{"compound": "monoclinic Cr₃Ir₇(100) surface", "space_group": "C2/m, monoclinic", "method": "r2SCAN", "E_surf [J/m²]": 2.79}
{"compound": "orthorhombic TbRhAs", "space_group": "Pnma, orthorhombic", "method": "r2SCAN", "mean atomic volume [Å^3/atom]": 18.5}
{"compound": "K2NaGaAs2", "space_group": "Ibam", "method": "r²SCAN+rVV10", "elongation of the equilibrium crystal habit": 1.05, "equilibrium morphology flatness": 1.753, "area fraction of the dominant facet family in the Wulff shape [%]": 47, "area-weighted mean surface energy from the Wulff construction [J/m²]": 0.38, "E_f of a 5 nm nanoparticle [eV per atom]": -0.558, "Wadell sphericity of the Wulff polyhedron": 0.88}
{"compound": "tetragonal Hg₃BeS₄", "space_group": "I-42m, tetragonal", "method": "HSE06", "theoretical smallest direct band-gap energy Eg,dir [eV]": 1.38, "theoretical band gap with SOC [eV]": 1.37}
{"compound": "Cu2MnGeSe4", "space_group": "Pmn21", "method": "r2SCAN", "heat of formation [eV per atom]": -0.46}
{"compound": "orthorhombic Y₃Te₂", "space_group": "Pnma, orthorhombic", "method": "r2SCAN", "heat of formation [eV per atom]": -1.25}
{"compound": "monoclinic MgTiN₂", "space_group": "Cm, monoclinic", "method": "r2SCAN", "net magnetic moment μ [μ_B/atom]": 0.00}
{"compound": "orthorhombic TaRhGa", "space_group": "Pnma, orthorhombic", "method": "r2SCAN", "mean atomic volume [Å^3/atom]": 15.4}
{"compound": "orthorhombic trinickel boride", "space_group": "Pnma, orthorhombic", "system": "Pdᵢ", "method": "r2SCAN", "remark": "with one Ni atom pushed out of its site, with the framework broken", "binding energy Eb of one inserted Pd atom [eV]": -2.95}
{"compound": "rhombohedral AgSb₂Te₄(0001) surface", "space_group": "R-3m, rhombohedral", "method": "r²SCAN+rVV10", "E_surf [J/m²]": 0.18}
{"compound": "monoclinic BaWTeO₅F₂", "space_group": "P2₁/c, monoclinic", "method": "r2SCAN", "theoretical band gap [eV]": 3.68}
{"compound": "monoclinic CrUSe₄", "space_group": "P2₁/m, monoclinic", "method": "r²SCAN+rVV10", "density [g cm⁻³]": 6.83, "energy above the convex hull of competing phases [meV/atom]": 104, "cohesion energy [eV per atom]": 4.46, "DOS at EF [per eV per atom]": 0.40}
{"compound": "Hf18Ti9C27O", "space_group": "C2/m", "system": "no spin", "method": "r2SCAN", "mean atomic volume [Å^3/atom]": 11.7}
{"compound": "orthorhombic Ti₆Co₅Cu", "space_group": "Immm, orthorhombic", "method": "r2SCAN", "mean atomic volume [Å^3/atom]": 13.5}
{"compound": "rhombohedral Ag₆HfF₁₂", "space_group": "R-3, rhombohedral", "method": "r²SCAN+rVV10", "mean atomic volume [Å^3/atom]": 15.0}
{"compound": "hexagonal Sc₂InN", "space_group": "P6₃/mmc, hexagonal", "system": "Bᵢ", "method": "r2SCAN", "binding energy Eb of one inserted B atom [eV]": -1.51, "ΔV on adding one B atom [Å³]": 4.4, "net cell magnetic moment change ΔM for one added B atom [μB]": 0.00}
{"compound": "1T-HfSe2", "space_group": "P-3m1", "method": "rev-vdW-DF2", "net magnetic moment μ [μ_B/atom]": 0.00}
{"compound": "tetragonal Cu₂AlBSe₄", "space_group": "I-4, tetragonal", "method": "r2SCAN", "ε∞ (r2SCAN)": 7.82}
{"compound": "rhombohedral Ca₃Ni₈Pt", "space_group": "R-3m, rhombohedral", "method": "r2SCAN", "shear modulus [GPa]": 55, "Young's modulus [GPa]": 144}
{"compound": "orthorhombic Sc₆Te₂Se(100) surface", "space_group": "Pnma, orthorhombic", "method": "r²SCAN+rVV10", "E_surf [J/m²]": 1.01}
{"compound": "4H-SiC", "space_group": "P63mc", "system": "Fe on Si's site", "method": "the study of a defect (r²SCAN, against HSE06's band edges)", "ΔEf of the defect at midgap under optimal growth conditions for its formation [eV]": 3.16, "ΔHf of the defect at EF = E_VBM + Eg/2 on its energetically preferred site, in its most favorable growth limit [eV]": 3.16}
{"compound": "orthorhombic YNiGe₂(010) surface", "space_group": "Cmcm, orthorhombic", "system": "slab: large", "method": "RPBE", "RPBE-calculated hydrogen adsorption energy ΔE_H* [eV]": -0.07}
{"compound": "As2Te3", "space_group": "P21/c", "observed": "band gap 1.0 eV", "method": "HSE06", "theoretical band gap [eV]": 1.10}
{"compound": "tetragonal Y₅Pt₂Bi", "space_group": "I4/mcm, tetragonal", "system": "elements: metals", "method": "r2SCAN", "minimum swap energy ΔE_swap over pairs of unlike atoms [eV]": 1.18}
{"compound": "tetragonal Nb₅S₄(310) surface", "space_group": "I4/m, tetragonal", "method": "r²SCAN+rVV10", "E_surf [J/m²]": 1.36}
{"compound": "beta-GaSe", "space_group": "P63/mmc", "observed": "GaSe (phase not stated): formation enthalpy -145 kJ/mol, or -0.7514 eV/atom (single crystal, 298.15 K, combustion and synthesis calorimetry)", "method": "rev-vdW-DF2", "heat of formation [eV per atom]": -0.56}
{"compound": "orthorhombic CaPtCu₄", "space_group": "Cmmm, orthorhombic", "method": "r2SCAN", "shear modulus [GPa]": 55, "Young's modulus [GPa]": 144}
{"compound": "rhombohedral MgCu₅", "space_group": "R32, rhombohedral", "system": "Nᵢ", "method": "r2SCAN", "ΔV on adding one N atom [Å³]": 8.8, "net cell magnetic moment change ΔM for one added N atom [μB]": 0.00}
{"compound": "tetragonal CrNb₇Si₈O₃₂", "space_group": "I-42m, tetragonal", "method": "r2SCAN", "shear modulus [GPa]": 96, "Young's modulus [GPa]": 252}
{"compound": "La7MnTa8O8N16", "space_group": "P1", "system": "(10-1) surface", "method": "r2SCAN", "E_surf [J/m²]": 1.50}
{"compound": "TiNb4C4", "space_group": "I4/m", "method": "PBEsol", "shear modulus [GPa]": 156, "Young's modulus [GPa]": 385}
{"compound": "monoclinic LiHoO₂", "space_group": "P2₁/c, monoclinic", "method": "HSE06", "remark": "4f levels left out", "theoretical band gap [eV]": 5.71}